Q: What does r2SCAN give for a (001)-oriented surface of cubic Al1 Co1 (P2₁3) (4.5 Å thin film)?
A: The density of states within about 0.2 eV of the Fermi energy is 0.624 states/eV per atom.

Q: What does GAM give for a (112̄0)-oriented surface of trigonal Ba1 Ir1 O6 Sb1 (P312) (8.0 Å thin film)?
A: The magnetic moment per atom is 0.07 μB/atom.

Task: estimate the r2SCAN result for a Re-for-Ir substitution in A15 Ti₃Ir (1/8 substitution).
Answer: density of states within about 0.4 eV of the Fermi energy 1.274 states/eV per atom

Q: What does PBEsol give for Cu2SiS3 (Cmc21)?
A: The calculated band gap is 1.21 eV.
Experiment gives Cu2SiS3 (phase not stated) a band gap of 2.56 eV.

Q: What does SCAN give for Ta5Al3 (Fmmm)?
A: The density of states within about 0.4 eV of the Fermi energy is 0.488 states/eV per atom.

Task: estimate the vdW-DF-cx result for tetragonal Ru5 Sn1 Ti4 (P4/mmm).
Answer: calculated band gap 0.00 eV

Task: estimate the HSE06 result for orthorhombic Ca1 La2 Pd1 Pt2 Sn3 (Amm2).
Answer: density of states within about 0.2 eV of the Fermi energy 0.319 states/eV per atom

Task: estimate the PBEsol result for a (112̄0)-oriented surface of rhombohedral Au1 Br1 Ca2 O2 (R3̄m) (9.4 Å thin film).
Answer: E_vac − E_CBM 1.98 eV